Calculated properties

C₁₂H₃₆Cl₁₂O₆S₆Tc₃ (space group No. 2), at 3 GPa; DFT (LDA) (remark: doubtful); hole mass (harmonic mean over directions): 5.392 m_e